Simulation summary

LAK on r2SCAN geometries run on reduced-density amorphous InGaZnO4 (ρ = 4.75 g cm⁻³), O atom (bonded to 2 In and 1 Zn; 3.59 Å from the defect) at interstitial H (charge -1; as a hydroxyl; nearest metals In at 2.5 Å, Zn at 2.5 Å, In at 2.8 Å, Ga at 2.9 Å and In at 3.0 Å) (remark: such values missed their lab check; a learned potential made the glass; metals trap two of the electrons, and in HSE06 such forms are almost never as stable as charge +1) finished: quadrupole coupling C_Q of ¹⁷O = 5.13 MHz